formula & symmetry & functional & G-modulus [GPa] & elastic modulus [GPa] \\
\hline
AgYBaS$_{3}$ & Cmcm & r2SCAN+rVV10 & 31 & 80 \\
Na2TlHf6N9 & P-31m & PBEsol & 79 & 199 \\
Mn$_{4}$PbSr$_{3}$O$_{10}$ & Pmn2$_{1}$ & r2SCAN+U & 75 & 187 \\
Au$_{6}$Ba$_{5}$ & Cmmm & r2SCAN & 15 & 39 \\
K$_{15}$BaO(CN$_{2}$)$_{7}$(OH) & Cm & r2SCAN+rVV10 & 14 & 37 \\
CdP$_{8}$N$_{14}$ & Cmce & r2SCAN+rVV10 & 93 & 229 \\
MgCs$_{2}$Cl$_{4}$ & Pnma & r2SCAN+rVV10 & 7 & 18 \\
CaTlN & P4/nmm & r2SCAN & 40 & 99 \\
Pt$_{4}$Pd$_{5}$Cr$_{2}$Mg & P4/mmm & r2SCAN & 68 & 182 \\
Nd$_{3}$CsTe$_{4}$ & P6$_{3}$/mmc & r2SCAN+rVV10 & 17 & 46 \\
AlInLuTl$_{3}$Cl$_{18}$ & P2$_{1}$2$_{1}$2 & r2SCAN+rVV10 & 6 & 16 \\
Rb2PdH4 & P42/mnm & r2SCAN & 7 & 17 \\